Simulation summary

Within r²SCAN+SOC, Nb4Ni4SiGe3 [I4mm] (+0.75% uniaxial strain along [110]) is found to have a density of states within about 0.4 eV of the Fermi level of 0.696 states/eV per atom, an energy relative to the unstrained cell of 0.451 meV/atom and a uniaxial stress, positive in tension of 1.345 GPa.